MACE-MPA-0 (machine-learned potential) gives Nb2Fe3Co (space group P63/mmc) a volume per atom of 13 Å3/atom. PET-OMat-S (machine-learned potential) predicts that Al2NP (space group R3m) (P = 4 GPa) has a volume per atom of 15 Å3/atom. vdW-DF3-opt2 gives Ti2Au2C (space group R-3m) a mean density of states in a window of roughly ±0.2 eV centred on EF of 0.462 states/eV per atom. r2SCAN predicts that SrGeS3 (space group Pm-3m) has an incompressibility of 68 GPa. r2SCAN gives TlInF6 (space group R-3) a volume per atom of 15 Å3/atom. r2SCAN+rVV10 predicts that C12H4I4O2S4 (space group P-1) ((100) plane strained biaxially by +0.5%) has an E_strained − E_unstrained of 0.078 meV atom⁻¹ and a mean biaxial stress (tension positive) of 0.167 GPa. r2SCAN predicts that InGa5P3As3 (space group Pmm2) has a calculated E_gap of 1.3 eV. HSE06 predicts that In5AlAs3Sb3 (space group Amm2) has a calculated E_gap of 0.0 eV. r2SCAN gives Ni8GaGe2 (space group Immm) a Debye temperature from elastic wave velocities of 421.0 K. BEEF-vdW gives YHfPt6 (space group Amm2) (remark: doubtful: it includes the strain energy of another functional's geometry) an E_form of -1.0 eV/atom. PBEsol gives Mg4Sn3 (space group Immm) a volume per atom of 23 Å3/atom. HSE06 gives AgHgPS2O2 (space group C2) a ρ of 5.008 g cm⁻³, an average nearest-neighbor distance of 1.925 Å, a lattice parameter a of 7.593 Å, a lattice constant b of 8.834 Å, a c of 5.505 Å and a cell angle beta (conventional cell) of 128.5 degrees. HSE06 gives SnPtTe4 (space group C2/m) a calculated E_gap of 0.0 eV. PBEsol predicts that WCo2Ni (space group I4/mmm) (P = 5 GPa) has a volume per atom of 11 Å3/atom. mBJ gives Ba3As2S8 (space group P-3m1) (+0.75% biaxial strain in the (0001) plane) an electron effective mass of 0.49 m_0. r2SCAN+SOC gives Nb2V3Mo (space group R-3m) a volume per atom of 16 Å3/atom. r2SCAN gives HfMo6P4 (space group P-6m2) (P = 3 GPa) a lattice parameter a of 7.558 Å, a c of 3.238 Å, a ρ of 9.105 g cm⁻³, an average nearest-neighbor distance of 2.481 Å, a shortest Mo–neighbor distance in the first coordination shell of 2.418 Å and a largest Mo–ligand distance in the first coordination shell of 2.887 Å. MS-PBEl predicts that BaSrRu2O6 (space group Imm2) (uniaxial [001] strain of +0.75%) has a net spin moment of 0.4 μB/atom. r2SCAN predicts that MgZrCoIn (space group P4/nmm) (remark: doubtful: it includes the strain energy of another functional's geometry) has a total energy with respect to the F-43m-ordered phase of 109.3 meV atom⁻¹. Experiment gives MnNi2Ga (L2_1, Fm-3m) an ordered moment of 3.86 μB (for Mn). Experiment gives MnNi2Ga (tetragonal martensite) a magnetic anisotropy constant of 0.117 MJ/m³ (single crystal, below 276 K). LDA predicts that MnNi2Ga (space group P4/mmm) has a mean density of states in a window of roughly ±0.2 eV centred on EF of 0.610 states/eV per atom, an average band velocity magnitude at EF of 2.830 10⁵ m/s, a spin polarization P close to the Fermi level of -41.74 %, a largest on-site spin moment of 3.147 μ_B, a MAE (positive for easy axis) of -0.028 meV atom⁻¹ and a K_MCA (> 0 for an easy axis) of -0.404 MJ/m³. PBEsol gives BaPbCo2O6 (space group P-6m2) (no spin) a mean density of states in a window of roughly ±0.2 eV centred on EF of 1.112 states/eV per atom and an E − E(FM start) of 110.0 meV per Co atom. HSE06 gives Ta4VTi5 (space group P4/mmm) a calculated E_gap of 0.0 eV. HSE06 predicts that InGaB4As6 (space group Cm) (uniaxial [001] strain of -2%) has a calculated minimum direct band gap of 1.020 eV, an E_strained − E_unstrained of 4.789 meV atom⁻¹ and a tension-positive uniaxial stress of -4.405 GPa. rVV10 gives C10H10AuN2Se8 (space group P-1) an incompressibility of 15 GPa. PBEsol predicts that WCu8 (space group I4/mmm) has a ρ of 10.71 g cm⁻³, an average nearest-neighbor distance of 2.513 Å, a lattice parameter a of 7.911 Å, a c of 3.431 Å and a Cu-site bond length averaged over the 12 nearest neighbours of 2.566 Å. r2SCAN gives cubic perovskite CsCdF3 (space group Pm-3m) a calculated minimum direct band gap of 5.261 eV. r2SCAN gives Zr4GaB (space group P4/mcc) (P = 10 GPa) a volume per atom of 17 Å3/atom. When Zn3P2 (P42/nmc) is measured, the band gap is 1.5 eV. HSE06 predicts that α-Zn3P2 (space group P42/nmc) has a calculated E_gap of 1.2 eV. LDA predicts that YNiAg (space group Pmma) (remark: doubtful: it includes the strain energy of another functional's geometry) has an E_form of -0.3 eV/atom. PBEsol gives YSc2Ga2N5 (space group R3m) a volume per atom of 11 Å3/atom. HSE06 gives Sn2STe (space group Amm2) (remark: doubtful: it includes the strain energy of another functional's geometry) an E_form of -0.3 eV/atom. r2SCAN gives La4ZnAg5 (space group Amm2) an E_form of -0.3 eV/atom.